DFT results

r2SCAN on HSE06 geometries gives a defect pair of Ta substituting for Hf and Si substituting for Hf in baddeleyite-type HfO2 (charge 0, spin 1/2, about C1 symmetry, nucleus: Ta with 7 O at 1.97 to 2.24 Å, part of the defect, 4.0 Å from the atom with the most spin) (remark: transition-metal guests' couplings missed their lab check; the isotropic part lacks core polarization; in a test radical the isotropic part was over 25% off the all-electron value) an anisotropic hf constant b(¹⁸¹Ta) (defined by A∥ = a + 2b) of 1.31 MHz.